Computed values

When Ti2Rh4Ni2B (I4/mmm) is calculated with MACE-MPA-0 (machine-learned potential), the elastic stiffness c44 is 76.84 GPa, the Poisson's ratio (Hill) is 0.326, the longitudinal wave velocity of the polycrystalline aggregate is 6.226 km/s, the transverse sound velocity vt of the polycrystalline aggregate is 3.166 km/s and the Debye temperature from elastic constants is 449.5 K.
When ScCoC (P4₂/mmc, #131) (AFM stacking of FM (110) layers) is calculated with WC (remark: doubtful: it includes the strain energy of another functional's geometry), the total energy with respect to the ferromagnetically initialised solution is 4.91 meV per Co atom.
We ran DFT-LDA on Sr₂HfNiO₆ (P4/mmm, #123) (-0.75% (110) biaxial strain) and found that its magnetic moment per atom is 0.02 Bohr magnetons per atom.
When Y₃Pt₂In₃ (P6̄2m, #189) is calculated with SevenNet-0 (machine-learned potential), the elastic stiffness c44 is 23.45 GPa, the Poisson's ratio (Hill) is 0.384, the longitudinal wave velocity of the polycrystalline aggregate is 3.424 km/s, the transverse sound velocity vt of the polycrystalline aggregate is 1.488 km/s and the Debye temperature from elastic constants is 174.1 K.
When Y₃Ru₂Zn₄ (C2/m, #12) is calculated with DFT (PBEsol), the volume per atom is 18.6 Å³ per atom.
We ran HSE06 hybrid DFT on NaGaCl3Br (Cm) and found that its calculated electronic band gap is 5.37 eV.
We ran PET-OMAD-S (machine-learned potential) on Ba₄Ge (I4/m, #87) (remark: without LO-TO splitting) and found that its highest phonon wavenumber at q = 0 (without LO–TO splitting) is 119 cm⁻¹.
We ran WC on BaCuO2 (Cmmm) (+0.8% uniaxial strain along [010]) and found that its strain energy per atom is 0.669 meV/atom and its uniaxial tensile stress (negative in compression) is 1.776 GPa.
We ran HSE06 hybrid DFT on GaAl₅P₅As (P3m1, #156) and found that its calculated electronic band gap is 1.96 eV.
Experiment gives Kr (fcc, Fm-3m) a bulk modulus of 3.5 GPa (low temperature). We ran PET-OMat-S+D3(BJ) (machine-learned potential) on Kr (Fm3̄m, #225) and found that its K0 is 4 GPa.
When SiSn (P-3m1) is calculated with evGW@r2SCAN (remark: doubtful), the calculated lowest direct band-gap energy E_dir is 0.853 eV.
Measurements on NaLiZnS2 (P-3m1) find a density of 2.885 g/cm³ (calculated from X-ray cell). We ran DFT (PBEsol) on NaLiZnS₂ (I4̄m2, #119) and found that its volumetric mass density is 2.891 g/cm^3, its average nearest-neighbor distance is 2.534 angstrom, its lattice constant a is 3.820 angstrom, its lattice constant c is 12.55 angstrom and its mean Na-site bond distance (CN = 20) is 3.520 angstrom.